First-principles data

compound  case  theory  remark  result
reaction Cu(hfac)2* → Cu(CF3C(O)CC(CF3)O)(hfac)* + H* on Al-terminated θ-CuAl2(001) precovered with 21.9 Cu per nm²  1.83 nm² cell, hfac: hexafluoroacetylacetonate  harmonic transition-state theory on r²SCAN+rVV10//rev-vdW-DF2  the same calculation in rev-vdW-DF2 missed its lab check on clean surfaces' barriers; the surface itself rearranges; counts from the reactant's rearranged layer; the layer is metastable; may be too fast, as any rise to the separated fragments isn't counted  log10 of the reactive sticking coefficient at 300 °C 0.0
the reaction Rh(acac)3* → Rh(CH3C(O)CHC(CH2)O)(acac)2* + H* on Rh(111) precovered with 1.3 acac per nm²  1.57 nm² cell, acac: acetylacetonate  harmonic transition-state theory on optB88-vdW//rev-vdW-DF2  the same calculation in rev-vdW-DF2 missed its lab check on clean surfaces' barriers; any barrier to entering the layer is left out; may be too fast, as any rise to the separated fragments isn't counted  log10 of the reactive uptake coefficient at 300 °C, excluding site blocking by the layer 0.0
decomposition of surface-bound BH2F to surface-bound BHF and hydrogen adatom on Ru(0001)  -  harmonic transition-state theory on optB88-vdW//rev-vdW-DF2  the same calculation in rev-vdW-DF2 missed its lab check on barriers; a reactant or product has no intact minimum  log10 of the reactive sticking coefficient at 300 °C 0.0
SiF4* dissociation to SiF3* + F* on Si/Mo(321) with 16.2 Si atoms/nm²  simulation cell of 1.11 nm² in the surface plane  harmonic transition-state theory on RPBE//rev-vdW-DF2  -  log10 of the reactive sticking coefficient at 300 °C -17.1
N2_ads → 2 N_ads on MoSi2(112) (tetragonal, Si-terminated, N precoverage 9.7 nm⁻²)  simulation cell of 1.24 nm² in the surface plane  harmonic transition-state theory on optB88-vdW//rev-vdW-DF2  the same calculation in rev-vdW-DF2 missed its lab check on clean surfaces' barriers; the layer has a lower arrangement that the search missed; the surface itself rearranges; may include a further rebuilding of the surface  log10 of the reactive uptake coefficient at 300 °C, excluding site blocking by the layer -9.2
reaction Ir(MeCp)(cod)* → Ir(cyclo[C(CH2)CHCHCHCH])(cod)* + H* on Ir(111) precovered with 1.2 (MeCp) per nm²  1.61 nm² cell, cod: 1,5-cyclooctadiene  harmonic transition-state theory on optB88-vdW//rev-vdW-DF2  the same calculation in rev-vdW-DF2 missed its lab check on clean surfaces' barriers; any barrier to entering the layer is left out; may be too fast, as any rise to the separated fragments isn't counted  log10 of the reactive uptake coefficient at 300 °C, excluding site blocking by the layer -1.5
reaction Ni(Me-amd)2* → Ni(Me-amd)* + Me-amd* on Ni-terminated δ-Ni2Si(100) (axes b < a < c) precovered with 6.4 CH3 per nm²  1.57 nm² cell, Me-amd: N,N'-dimethylacetamidinate  harmonic transition-state theory on rev-vdW-DF2  this method missed its lab check on clean surfaces' barriers; the barrier may be too high, as the path starts above the reactants' lowest state; the saddle has no imaginary mode on a rigid slab; the surface itself rearranges; the layer rearranges into a higher form than its reference, and a lower one may exist; DFT didn't follow the whole path; the saddle is mainly another motion than the bond's breaking; may be too fast, as any rise to the separated fragments isn't counted  log10 of the reactive uptake coefficient at 300 °C, excluding site blocking by the layer -2.8
reaction O2* → 2 O* on Al-terminated RuAl(100) precovered with 16.7 O per nm²  simulation cell of 1.07 nm² in the surface plane  harmonic transition-state theory on r²SCAN+rVV10//rev-vdW-DF2  the same calculation in rev-vdW-DF2 missed its lab check on clean surfaces' barriers; the layer has a lower arrangement that the search missed; the barrier may be too high, as the path starts above the reactants' lowest state; the surface itself rearranges; counts from the reactant's rearranged layer; the top may be too high, as its layer is in a higher form than the reactant's; any barrier to entering the layer is left out; no saddle was found on the path  log10 of the reactive uptake coefficient at 300 °C, excluding site blocking by the layer 0.0
surface dissociation step C2H2* + * → CHC* + H* on Hf/N-terminated HfN(100)  -  harmonic transition-state theory on r²SCAN+rVV10//rev-vdW-DF2  the same calculation in rev-vdW-DF2 missed its lab check on barriers  log10 of the reactive sticking coefficient at 300 °C 0.0
the reaction AlH2(Cp)* → AlH2* + (Cp)* on Al/Ir-terminated IrAl(110)  -  harmonic transition-state theory on optB88-vdW//rev-vdW-DF2  the same calculation in rev-vdW-DF2 missed its lab check on barriers; the barrier may be far too high, as the path may not begin at the reactant's lowest pose  log10 of the reactive sticking coefficient at 300 °C 0.0